Simulation summary

* 4-layer stack of WSi2N4 in AbBcBbA BcCaCcB CaAbAaC BcCaCcB stacking, stacking notation starts at the bottom, capitals mark anions: r2SCAN+rVV10 (remark: not checked against measurements) binding energy per pair of adjacent layers 27.65 meV Å⁻², potential step (top vacuum minus bottom vacuum) 134.3 mV, P_2D (out of plane, positive upward) 1.189 pC/m
* amorphous Ga2O3, O atom (bonded to 3 Ga; 2.59 Å from the defect) at interstitial H (charge +1; as a hydroxyl; nearest metals Ga at 2.5 Å, Ga at 2.5 Å, Ga at 2.7 Å, Ga at 2.9 Å and Ga at 3.1 Å): DFT (r2SCAN) (remark: such values missed their lab check; a learned potential made the glass) ¹⁷O NMR quadrupolar coupling parameter C_Q 5.27 MHz, quadrupole asymmetry parameter η 0.25
* InAs (F-43m), under a constant hydrostatic tension of 2 GPa, in tension along [111], other stresses relaxed, stress and strain counted from the hydrostatic state: DFT (r2SCAN) volume change at 1% tensile strain 0.6 %, volume change at 2.5% tensile strain 1.6 %, volume change at 5% tensile strain 3.3 %, volume change at 7.5% tensile strain 5.1 %, volume change at 10% tensile strain 7.1 %, volume change at 12.5% tensile strain 9.4 %
* amorphous In2O3, reaction In-O + NH3 → In-NH2 + H-O of one molecule with one In-O bond, at the bond with the lowest transition state found: rev-vdW-DF2 on r2SCAN+rVV10 geometries (remark: barely checked against measurements; a learned potential made the glass; probably about 0.2 eV too low, to judge by coupled cluster on molecules; the search is unsure in glasses with a metal) reaction barrier measured from the molecule's most stable state beside the bond 0.37 eV
* monoclinic zirconium dioxide (P21/c, #14), Si-for-Zr substitution adjacent to an O-site vacancy, charge -1, spin 1/2, on the O site with 3 Zr at a mean 2.09 Å, about C1 symmetry, nucleus: Zr with 6 O at 2.03 to 2.20 Å, 3.45 Å from the atom with the most spin: DD-PBE0 on HSE06 geometries (remark: the isotropic part is numerically unsure by about 3 MHz; the isotropic part lacks core polarization) ⁹¹Zr isotropic hyperfine coupling constant -10.4 MHz
* TaAl3 (I4/mmm), D022 structure, in biaxial tension in (001), equal strains in the plane, free along its normal: DFT (r2SCAN) perpendicular strain ε⊥ at an in-plane biaxial strain of 0.8% -0.3 %, perpendicular strain ε⊥ at an in-plane biaxial strain of 2% -0.8 %, perpendicular strain ε⊥ at an in-plane biaxial strain of 4% -1.7 %, perpendicular strain ε⊥ at an in-plane biaxial strain of 6% -2.6 %, perpendicular strain ε⊥ at an in-plane biaxial strain of 8% -3.5 %, perpendicular strain ε⊥ at an in-plane biaxial strain of 10% -4.6 %
* an As vacancy near the interface of Al2O3 on As-terminated GaAs(001), 3.6 Å into the GaAs from interface 1, the upper As-terminated (001) face of GaAs against Al2O3, at a site bonded to 4 Ga: hybrid DFT (HSE06) (remark: one site in one model; a metastable level; this method missed its lab check; includes rebonding) vertical charge transition level above the GaAs VBM (charge +3 → +2) 0.66 eV, energy gained by relaxing the defect in charge state +2 from the geometry of charge state +3 0.43 eV, vertical charge transition level above the GaAs VBM (charge +2 → +3) -0.28 eV, energy gained by relaxing the defect in charge state +3 from the geometry of charge state +2 0.51 eV, mass-weighted distortion ΔQ (+3/+2) 8.0 amu^½ Å
* interstitial F in amorphous In-Ga-Zn oxide (In:Ga:Zn = 1:2:1), charge -1, as a fluoride ion, with F bonded to Ga at 2.03 Å, In at 2.32 Å, In at 2.58 Å: DFT (r2SCAN) (remark: a learned potential made the glass) highest harmonic frequency from a partial Hessian of the defect atoms only 329 cm^-1, q_Bader of that F -0.81 e
* zirconium monocarbide (Fm-3m, #225), Rh diffusion by exchange with a vacancy, replacing zirconium, with a zirconium-site vacancy as its partner: PBEsol on r2SCAN geometries (remark: not checked against measurements; a lower path may be missing; activation energies built on it missed their lab check) Em (3D) 6.09 eV, E_saddle,max (solute hops) − E_min (solute–vacancy pair) 5.74 eV
* product-complex minimum on the gas-phase potential energy surface for the protolysis PtF6 + CH3SH → Pt(CH3S)F5 + HF, triplet state: PW6B95-D3(BJ)//ωB97X-D3(BJ) (remark: not checked against measurements; strong spin-orbit coupling is left out) enthalpy at 298 K with respect to the infinitely separated reactants -298.7 kJ/mol
* ruthenium monosilicide (Pm-3m, #221), (110)[001] shear superimposed on a constant hydrostatic tensile stress of 2 GPa, other stress components relaxed, stress and strain relative to the hydrostatic state: DFT (r2SCAN) (remark: past the first instability in r2SCAN) strain enthalpy at 14% shear strain 65.5 meV per atom, strain enthalpy at 17.5% shear strain 101.4 meV per atom, strain enthalpy at 21% shear strain 141.5 meV per atom, strain enthalpy at 24.5% shear strain 183.4 meV per atom, strain enthalpy at 28% shear strain 225.6 meV per atom, strain enthalpy at 31.5% shear strain 267.5 meV per atom
* bare Cu(111), C atom (bonded to 3 H and N) of intact adsorbed HNEtMe, coverage 1.14 per nm²: PBEsol ΔSCF on r2SCAN+rVV10 geometries (remark: its lab check passed, but had no case like this) BE(C 1s) relative to the Fermi edge with single-line experimental calibration 285.69 eV
* the reaction MoI4* → MoI3* + I* on Mo(110) precovered with 3.6 C2H5 per nm², 1.12 nm² cell: rev-vdW-DF2 (remark: the barrier may be too high, as the path starts above the reactants' lowest state; the saddle has no imaginary mode on a rigid slab; the layer rearranges into a higher form than its reference, and a lower one may exist) breaking Mo-I bond distance at the TS 3.04 Å, Bader charge on the adsorbate in the transition state (net) -1.20 e, zero-point vibrational energy correction to the forward reaction barrier -0.01 eV
* (2×2) reconstruction of clean GaAs(111)B, reaction HCl(g) → Cl* + H* (dissociative adsorption) at two atoms of one trimer (bare As and bare As), lateral cell area of 1.66 nm²: transition-state theory on ωB97M-V//r2SCAN+rVV10 (remark: r2SCAN+rVV10 missed its lab check on barriers; a lower path may exist) common logarithm of the barrier-crossing frequency per free site, in s⁻¹, from the gas at 1 Torr and 400 °C -6.6, common logarithm of the barrier-crossing frequency per free site, in s⁻¹, from the gas at 1 Torr and 550 °C -4.8, common logarithm of the barrier-crossing frequency per free site, in s⁻¹, from the gas at 1 Torr and 700 °C -3.5, log10 of the surface reaction rate constant in s⁻¹, starting from the adsorbed state, at 400 °C 0.7, log10 of the surface reaction rate constant in s⁻¹, starting from the adsorbed state, at 550 °C 2.8
* Pd2Al3 (P-3m1, #164), D5₁₃ structure, (11-20)[0001] shear, all other stress components relaxed: DFT (r2SCAN) (remark: the indices depend on the axes' setting, which may be turned 180° about c from the usual one) shear modulus G at small strain 73 GPa
* Ir(cyclo[CH2CH2CHCHCH2CHCHCH])(EtCp) adsorbed on Ir(100): optB88-vdW//rev-vdW-DF2 (remark: the same calculation in rev-vdW-DF2 missed its lab check; an adsorbate's ring lies on the surface, and has nearly left its metal) formation energy (reference species: Ir(s), CH4(g), H2(g)) 11.26 eV
* non-crystalline In–Ga–Zn oxide with [In]:[Ga]:[Zn] = 1:3:2, O atom (bonded to 1 In and 3 Zn; to 1 In and 2 Zn without the defect; 2.97 Å from the defect) at interstitial H (charge -1; as a hydroxyl; nearest metals Ga at 2.4 Å, Ga at 2.7 Å, Ga at 2.7 Å, In at 2.7 Å and In at 2.8 Å): LAK on r2SCAN geometries (remark: such values missed their lab check; a learned potential made the glass; metals trap two of the electrons, and in HSE06 such forms are almost never as stable as charge +1) ¹⁷O NMR quadrupolar coupling parameter C_Q -2.41 MHz
* amorphous oxide of Ga and Zn in the atomic ratio 2:1, O atom (bonded to 3 Ga; 2.68 Å from the defect) at an O vacancy holding one H (charge -1; as H on metal; the missing O was bonded to 2 Ga and 1 Zn; nearest metals Ga at 1.6 Å, Zn at 1.8 Å, Ga at 3.1 Å, Zn at 3.4 Å and Ga at 3.5 Å): DFT (r2SCAN) (remark: such values missed their lab check; a learned potential made the glass; metals trap two of the electrons) ¹⁷O NMR quadrupolar coupling parameter C_Q 5.82 MHz, quadrupole asymmetry parameter η 0.23
* amorphous SiO2 with a surface OH density of 4.1 nm⁻², band of the antisymmetric C-H stretch of CH3 bonded to O (the higher in wavenumber of 2 such; 3 modes per cell) at the reacting site after the step O-H* + O-Hf(OMe)3* → (O)2Hf(OMe)2* + MeOH (earlier: Hf(OMe)4 monomer binds at O-H and loses OMe as MeOH), A_cell = 1.5 nm²: r2SCAN+rVV10 (remark: such values missed their lab check in r2SCAN+rVV10; one small patch, and a learned potential made the glass; the product may have lower forms) ω_harm (intensity-weighted mean) 3070 cm^-1, anharmonicity-corrected wavenumber (Morse model) 2938 cm^-1, harmonic frequency of the deuterated isotopologue (D replacing H) 2276 cm^-1
* an O vacancy near the interface of amorphous Al2O3 on ZnO(11-20), 0.8 Å into the amorphous Al2O3 from interface 2, at a site bonded to 2 Al + 1 Zn: hybrid DFT (HSE06) (remark: one site in one model) net magnetic moment (spin only) in charge state +2 0.00 μ_B, min. Al-Zn distance across vacancy (charge state +2) 4.04 Å
* fluorine-terminated alpha-Al2O3(0001) with 15.3 bridging fluorine atoms per square nanometer, surface Al atom (bonded to 2 F and 3 O; 1.1 Å below the adsorbate-free surface's top heavy atom) beside reacted CH2 (turned into CH2F (with F from the slab, on Al)), θ = 0.73 nm⁻²: r2SCAN ΔSCF on r2SCAN+rVV10 geometries (remark: its lab check passed, but had no case like this; other products may be lower) ΔEB(Al 2p3/2) relative to the substrate line 0.45 eV, initial-state component of the Al 2p3/2 binding energy shift with respect to the substrate line 0.36 eV, Al 2p3/2 final-state shift vs. the substrate line 0.09 eV
* hafnium orthosilicate (I41/amd, #141), Ni-for-Hf substitution, charge 0, spin 1, about C1 symmetry, nucleus: Si with 4 O at 1.61 to 1.64 Å, 3.58 Å from the atom with the most spin: DD-PBE0 on HSE06 geometries Voronoi spin population of the atom 0.003 electrons
* reaction Al(N(CH3)2)3* → Al(N(CH3)2)2* + N(CH3)2* on Al/Sc-terminated Al3Sc(111) precovered with 10.3 Sc per nm², lateral cell area: 2.03 nm²: r2SCAN+rVV10//rev-vdW-DF2 (remark: the same calculation in rev-vdW-DF2 missed its lab check on clean surfaces' barriers; the surface itself rearranges; may include the slab's own magnetism) ETS − EIS, with the adsorbed reactant as initial state 0.28 eV, apparent activation energy relative to the gas-phase reactant -3.88 eV, ΔΔE_TS (covered − clean, each vs. gas phase) -2.26 eV
* Zr-O hydrolysis step in acidic wet etching of ZrO2 (modeled by the Zr(OH)3-OZr(OH)3 cluster) with aqueous H3O⁺, hydrolytic pathway, 1 M etchant, 3 added explicit waters: LC-ωPBE-D3(BJ)/SMD//B3LYP-D4 (remark: this method missed its lab check; the metal has fewer neighbors than in many solids, so may react far more easily than its film; the metal may hold too few waters; ωB97M-V's barriers on metals are below measured ones; forms with a further bridge, which can be much lower, were left out) Gibbs free energy barrier at 25 °C (largest rise from the reactants or any preceding minimum) 51.2 kJ/mol, log10 of the per-bond transition state theory rate in s⁻¹ at 25 °C in 1 M etchant 3.8